We ran r2SCAN+rVV10 on InP<sub>5</sub> (Pmc2<sub>1</sub>, No. 26) and found that its calculated density is 3.51 g cm⁻³.